First-principles data

We ran r²SCAN on LaPdIn₄ (Cmcm, No. 63) and found that its absorption of a small sphere in water (400 to 700 nm) is 16 μm²/μm³ and its absorption of a small sphere in water (700 to 1350 nm) is 3.9 μm²/μm³.

When CaAu2In2 (P21/m) is calculated with r²SCAN, the states at Fermi level with spin-orbit coupling is 0.29 per eV per atom.

We ran r2SCAN+rVV10 on La₅C₂I₉ (P1̄, No. 2) and found that its formation energy is -1.5 eV/atom.

When SrFe(PO₄)₂ (P1̄, No. 2) is calculated with r2SCAN+U, the mean Bader charge (Sr) is 1.72 e, the mean Bader charge (Fe) is 1.99 e, the mean Bader charge (P) is 3.87 e and the mean Bader charge (O) is -1.43 e.

When Ca₃PbTe₄ (Cmmm, No. 65) is calculated with r2SCAN+rVV10, the volume is 33 Å³/atom.

We ran r²SCAN on α-AlAsO₄ and found that its distance to the next valence band is 0.00 eV.

When TlAgTeF₆ (P3, No. 143) is calculated with r²SCAN, the energy above hull is 57 meV/atom, the cohesive energy is 3.32 eV/atom, the density is 5.97 g/cm³ and the formation energy with spin-orbit coupling is -1.898 eV/atom.

We ran r²SCAN on Sc₂MnPt₃Si₄ (P4̄m2, No. 115) and found that its mean Bader charge (Sc) is 1.66 e, its mean Bader charge (Mn) is 0.57 e, its mean Bader charge (Pt) is -2.17 e and its mean Bader charge (Si) is 0.66 e.